Relaxed structures from a DFT study of these cases:
- bulk polar (Pca21) Hf0.5Zr0.5O2; ordered alloy, stress-free
- bulk rock-salt TaN; stress-free
- a shorted capacitor of polar (Pca21) Hf0.5Zr0.5O2 (001) between Ta-ended TaN(111) electrodes; 8 cation planes thick, ordered alloy, rock-salt TaN strained to fit the film, abrupt single-domain model

They can include metastable forms, forms that only their symmetry keeps from distorting, and reference structures, such as a clean host or a free molecule. Many lattices were held, and may come from another functional. Learned potentials proposed many of the starting structures, and made any amorphous part.

A periodic stack of film and electrode (3 F, 24 Hf, 30 N, 96 O, 40 Ta and 24 Zr atoms), relaxed in r2SCAN+rVV10 with its third lattice vector free:
217
Lattice="5.2453 0 0 0.0046 15.1053 0 1.4936 -1.624 31.3286" pbc="T T T"
Hf 0.039 9.907 0.059
O 0.881 6.468 0.684
O 3.531 10.824 0.707
O 3.558 0.849 0.785
O 0.888 1.389 0.771
O 3.479 5.777 0.778
O 0.899 11.52 0.848
O 1.432 3.836 1.073
O 4.179 8.417 1.059
O 1.536 8.876 1.069
O 4.086 13.476 1.081
O 1.464 13.931 1.074
O 4.109 3.42 1.165
Hf 0.241 7.454 2.432
Zr 2.865 9.896 2.435
Zr 2.845 14.889 2.443
Hf 0.214 2.446 2.453
Zr 2.836 4.759 2.461
Hf 0.227 12.577 2.456
O 4.6 0.792 3.243
O 1.975 1.458 3.208
O 4.608 5.811 3.206
O 1.979 6.48 3.165
O 4.62 10.884 3.198
O 1.979 11.543 3.224
O 3.91 8.491 3.647
O 3.905 3.434 3.721
O 1.252 3.807 3.692
O 1.26 8.85 3.65
O 3.902 13.532 3.696
O 1.269 13.913 3.702
Zr 2.537 7.48 4.948
Hf 5.139 -0.231 4.998
Zr 2.522 2.434 5
Hf 5.142 4.792 4.985
Hf 5.164 9.84 4.952
Zr 2.527 12.524 5
O 3.396 0.748 5.728
O 0.763 1.441 5.741
O 3.394 5.776 5.68
O 0.769 6.483 5.685
O 3.408 10.821 5.674
O 0.776 11.517 5.731
O 1.458 3.817 6.241
O 4.119 8.468 6.198
O 1.477 8.854 6.196
O 4.105 3.425 6.256
O 4.109 13.499 6.259
O 1.464 13.897 6.259
Zr 2.861 -0.23 7.543
Hf 5.48 2.458 7.526
Zr 2.86 4.802 7.51
Hf 5.483 7.493 7.473
Zr 2.859 9.853 7.485
Hf 5.496 12.54 7.523
O 1.992 1.479 8.232
O 4.625 5.801 8.218
O 1.999 6.52 8.167
O 4.629 10.847 8.212
O 2.003 11.56 8.224
O 4.618 0.776 8.278
O 3.926 8.477 8.727
O 1.282 8.866 8.723
O 3.924 3.433 8.786
O 1.283 3.827 8.785
O 3.938 13.509 8.809
O 1.289 13.907 8.81
Hf 5.134 4.785 10.034
Zr 2.536 7.477 9.994
Hf 5.162 9.836 9.997
Hf 5.143 -0.241 10.081
Zr 2.524 2.45 10.059
Zr 2.528 12.538 10.069
O 3.377 5.761 10.714
O 0.749 6.492 10.688
O 3.401 10.815 10.695
O 3.385 0.743 10.786
O 0.764 1.456 10.786
O 0.769 11.522 10.786
O 4.111 8.469 11.241
O 1.467 8.849 11.231
O 4.09 3.42 11.327
O 1.446 3.822 11.325
O 4.104 13.499 11.362
O 1.463 13.905 11.353
Hf 5.474 7.466 12.494
Zr 2.853 9.841 12.5
Zr 2.865 -0.207 12.632
Hf 5.487 2.477 12.585
Zr 2.859 4.803 12.582
Hf 5.508 12.533 12.6
O 4.628 5.776 13.243
O 1.996 6.525 13.156
O 4.662 0.757 13.303
O 1.971 1.494 13.338
O 4.607 10.842 13.274
O 2.037 11.567 13.265
O 3.912 8.461 13.741
O 1.28 8.849 13.727
O 3.93 3.411 13.883
O 1.264 3.845 13.886
O 3.98 13.488 13.919
O 1.323 13.928 13.899
Zr 2.518 7.445 15.037
Hf 5.158 9.723 15
Hf 5.098 -0.237 15.139
Zr 2.495 2.567 15.149
Zr 2.506 12.527 15.134
Hf 5.053 4.822 15.153
O 3.421 0.827 15.64
O 3.285 5.709 15.688
O 5.953 6.513 15.718
O 0.873 11.401 15.677
O 3.653 11.044 16.04
O 0.939 1.237 16.22
O 4.075 8.479 16.234
O 1.478 8.845 16.233
O 1.262 3.841 16.436
O 1.237 13.76 16.429
O 3.995 3.385 16.503
O 3.883 13.656 16.502
Hf 5.131 12.256 17.28
Zr 2.427 0.068 17.375
Hf 5.557 7.546 17.596
Zr 2.924 9.672 17.714
Hf 5.518 2.56 17.776
Zr 2.691 4.642 17.755
F 4.615 5.525 18.079
F 1.79 11.654 18.104
F 4.191 0.982 18.192
O 1.824 6.392 18.291
O 4.38 10.894 18.529
O 3.888 8.059 18.581
O 1.197 9.119 18.592
O 5.365 13.307 19.086
O 2.557 13.964 19.13
Ta 1.64 0.375 20.31
Ta 1.689 3.254 20.276
Ta 4.327 4.687 20.284
Ta 1.668 6.185 20.317
Ta 1.615 12.279 20.266
Ta 4.201 1.765 20.378
Ta 4.088 7.731 20.539
Ta 1.54 9.288 20.535
Ta 4.094 10.798 20.521
Ta 4.049 13.83 20.567
N 5.171 0.196 21.57
N 5.158 3.229 21.569
N 5.122 6.221 21.644
N 5.174 12.329 21.587
N 5.033 9.271 21.713
N 2.373 1.735 21.802
N 2.412 4.729 21.779
N 2.278 13.793 21.774
N 2.309 7.738 21.888
N 2.355 10.809 21.878
Ta 3.391 0.197 23.014
Ta 5.736 1.698 22.999
Ta 3.432 3.223 23.01
Ta 5.717 4.697 23.016
Ta 3.387 12.334 23.045
Ta 3.39 6.252 23.057
Ta 5.701 7.726 23.082
Ta 3.348 9.225 23.071
Ta 5.716 10.836 23.065
Ta 5.731 13.8 23.08
N 1.547 0.207 24.19
N 1.549 3.196 24.159
N 1.522 6.217 24.182
N 1.489 9.294 24.203
N 1.53 12.32 24.239
N 3.995 1.7 24.47
N 3.98 4.716 24.489
N 3.955 10.79 24.475
N 3.957 13.808 24.542
N 3.949 7.761 24.557
Ta 2.133 1.711 25.646
Ta 5.049 3.222 25.642
Ta 2.111 4.714 25.623
Ta 5.03 6.242 25.639
Ta 2.094 7.772 25.634
Ta 5.016 9.304 25.649
Ta 2.117 -1.283 25.71
Ta 5.027 0.218 25.685
Ta 2.119 10.797 25.688
Ta 4.999 12.269 25.709
N 3.112 6.235 27.043
N 3.15 0.24 27.065
N 3.122 3.231 27.053
N 5.731 4.703 27.126
N 5.689 7.78 27.117
N 3.097 9.283 27.062
N 3.117 12.251 27.112
N 5.718 -1.332 27.199
N 5.751 1.761 27.157
N 5.699 10.758 27.182
Ta 4.876 6.211 28.438
Ta 2.212 7.724 28.439
Ta 2.27 -1.295 28.499
Ta 4.903 0.247 28.503
Ta 2.26 1.703 28.482
Ta 4.819 3.254 28.471
Ta 2.25 4.767 28.454
Ta 4.786 9.231 28.462
Ta 2.197 10.774 28.53
Ta 4.869 12.269 28.561
O 5.686 7.758 29.708
O 5.721 1.884 29.832
O 2.993 3.244 29.794
O 5.789 4.693 29.776
O 3.01 9.218 29.795
O 5.664 10.626 29.801
Zr 4.009 0.685 31.246
Zr 4.043 10.86 31.24
Hf 6.632 3.212 31.305
Zr 4.092 5.774 31.268
Hf 6.647 13.332 31.27

A periodic stack of film and electrode (3 F, 24 Hf, 30 N, 96 O, 40 Ta and 24 Zr atoms), relaxed in r2SCAN+rVV10 with its third lattice vector free:
217
Lattice="5.2453 0 0 0.0046 15.1053 0 1.849 1.9305 31.2661" pbc="T T T"
O 3.541 1.117 0.586
O 0.74 11.743 0.577
O 0.797 6.664 0.717
O 3.363 11.067 0.697
O 3.456 6.175 0.858
O 4.107 13.743 0.895
O 0.978 1.533 1.004
O 1.463 14.129 0.964
O 4.039 8.733 1.105
O 1.381 9.172 1.097
O 1.375 4.097 1.153
O 4.021 3.657 1.251
Zr 2.7 0.188 2.358
Hf 5.375 7.722 2.434
Hf 5.355 12.8 2.37
Hf 0.182 2.775 2.53
Zr 2.768 5.068 2.511
Zr 2.741 10.088 2.478
O 4.482 1.083 3.141
O 4.51 11.144 3.14
O 1.867 11.832 3.054
O 1.895 6.799 3.173
O 1.905 1.751 3.308
O 4.537 6.085 3.251
O 3.766 13.824 3.539
O 1.13 14.194 3.567
O 3.823 8.745 3.682
O 1.159 9.138 3.671
O 3.842 3.721 3.774
O 1.204 4.133 3.752
Zr 2.428 12.818 4.895
Hf 5.046 15.176 4.918
Hf 5.046 5.088 5.043
Zr 2.421 7.763 4.999
Hf 5.043 10.119 4.963
Zr 2.438 2.755 5.077
O 3.271 11.097 5.593
O 0.663 11.829 5.611
O 3.309 1.026 5.666
O 0.639 1.752 5.698
O 3.28 6.06 5.693
O 0.66 6.798 5.708
O 4.01 13.775 6.144
O 1.369 14.192 6.148
O 3.996 8.757 6.226
O 1.349 9.169 6.221
O 3.996 3.722 6.292
O 1.345 4.131 6.28
Hf 5.392 12.826 7.448
Hf 5.386 2.75 7.54
Hf 5.387 7.808 7.518
Zr 2.764 10.142 7.497
Zr 2.768 15.157 7.478
Zr 2.761 5.111 7.56
O 4.544 11.118 8.146
O 1.909 11.87 8.117
O 4.528 1.04 8.191
O 1.924 1.788 8.153
O 4.545 6.093 8.208
O 1.906 6.843 8.186
O 3.842 13.778 8.714
O 1.193 14.201 8.713
O 3.845 3.726 8.79
O 1.198 4.129 8.786
O 3.84 8.765 8.762
O 1.198 9.184 8.766
Zr 2.435 2.738 10.043
Hf 5.055 5.098 10.046
Hf 5.035 10.127 10.031
Zr 2.421 12.808 10.007
Hf 5.052 15.143 10.004
Zr 2.424 7.803 10.051
O 3.255 11.073 10.645
O 3.284 1.002 10.672
O 0.644 1.765 10.68
O 3.272 6.055 10.678
O 0.653 6.816 10.722
O 5.876 11.855 10.654
O 3.998 3.716 11.298
O 1.357 4.126 11.287
O 3.981 8.749 11.307
O 1.337 9.18 11.305
O 3.992 13.771 11.261
O 1.346 14.198 11.263
Hf 5.403 2.754 12.531
Hf 5.387 12.811 12.532
Zr 2.783 15.14 12.536
Zr 2.769 5.11 12.553
Hf 5.399 7.818 12.568
Zr 2.764 10.142 12.587
O 1.949 1.802 13.144
O 4.581 11.055 13.139
O 1.945 11.919 13.103
O 4.562 1.034 13.201
O 4.568 6.067 13.192
O 1.928 6.842 13.206
O 3.874 3.722 13.813
O 1.221 4.123 13.8
O 3.858 13.767 13.801
O 1.215 14.214 13.808
O 3.86 8.721 13.854
O 1.204 9.182 13.854
Zr 2.476 2.705 15.012
Hf 5.067 5.107 15.032
Zr 2.414 7.778 15.112
Hf 4.98 10.109 15.091
Zr 2.366 12.825 15.061
Hf 5.044 15.149 15.052
O 3.167 11.022 15.482
O 5.815 11.884 15.553
O 3.296 0.998 15.66
O 5.96 1.75 15.685
O 3.314 6.057 15.685
O 5.881 6.818 15.715
O 1.391 4.128 16.319
O 3.923 13.748 16.327
O 4.046 3.726 16.389
O 1.239 9.182 16.396
O 1.242 14.261 16.419
O 3.864 8.708 16.474
Hf 5.54 2.777 17.502
Hf 5.317 12.809 17.524
Zr 2.814 4.997 17.573
Hf 5.43 7.858 17.618
Zr 2.632 10.223 17.555
Zr 2.863 15.014 17.639
O 4.555 10.927 17.847
O 1.991 12.183 17.868
O 4.242 1.384 18.122
O 1.711 6.578 18.108
O 1.681 1.48 18.475
O 4.378 6.313 18.605
Ta 4.484 10.851 19.878
Ta 1.855 12.296 19.923
Ta 4.212 1.792 20.076
Ta 1.606 3.24 20.068
Ta 1.73 6.298 20.119
Ta 4.199 4.824 20.192
Ta 4.27 13.795 20.24
Ta 1.596 15.405 20.232
Ta 4.192 7.764 20.282
Ta 1.731 9.306 20.259
N 5.128 9.353 21.329
N 5.3 12.24 21.283
N 5.102 3.268 21.357
N 5.269 6.274 21.367
N 5.09 15.406 21.388
N 2.493 10.853 21.518
N 2.428 13.86 21.509
N 2.491 1.791 21.561
N 2.408 4.744 21.553
N 2.38 7.772 21.642
Ta 5.862 1.787 22.749
Ta 3.509 12.334 22.734
Ta 5.813 13.782 22.706
Ta 3.505 3.327 22.846
Ta 5.777 4.764 22.804
Ta 3.424 6.289 22.766
Ta 5.775 7.814 22.772
Ta 3.466 9.319 22.757
Ta 5.808 10.829 22.756
Ta 3.467 15.325 22.755
N 1.609 3.29 23.943
N 1.605 9.302 23.917
N 1.641 12.338 23.89
N 1.61 15.329 23.872
N 1.581 6.31 23.951
N 4.094 1.749 24.197
N 4.067 7.813 24.247
N 4.08 10.814 24.204
N 4.078 13.841 24.213
N 4.028 4.828 24.304
Ta 2.22 1.753 25.338
Ta 2.214 10.831 25.338
Ta 5.152 15.358 25.338
Ta 5.103 3.298 25.413
Ta 2.158 4.809 25.429
Ta 2.214 7.817 25.411
Ta 5.148 9.325 25.425
Ta 5.149 12.35 25.386
Ta 2.221 13.859 25.354
Ta 5.11 6.304 25.457
N 3.297 9.365 26.729
N 3.175 3.297 26.83
N 3.178 6.283 26.831
N 3.226 12.351 26.764
N 3.236 15.346 26.769
N 5.838 1.752 26.858
N 5.886 10.888 26.896
N 5.837 13.831 26.876
N 5.791 4.777 26.962
N 5.8 7.772 26.961
Ta 2.352 16.822 28.144
Ta 2.452 7.884 28.172
Ta 4.956 9.387 28.213
Ta 2.43 10.862 28.158
Ta 4.928 12.37 28.235
Ta 2.347 13.837 28.215
Ta 4.972 15.347 28.163
Ta 4.93 3.224 28.255
Ta 2.337 4.752 28.321
Ta 4.856 6.229 28.35
O 3.223 15.363 29.474
O 5.898 16.777 29.475
O 3.194 3.024 29.588
O 5.786 13.901 29.552
O 5.375 10.941 29.727
F 6.286 8.459 29.756
F 2.489 10.442 30.203
O 5.109 6.326 30.275
F 2.147 5.031 30.428
Zr 4.318 4.614 31.114
Hf 6.851 12.08 31.147
Hf 7.061 2.089 31.216
Zr 4.336 14.583 31.16
Hf 6.854 6.962 31.255
Zr 4.301 9.621 31.26
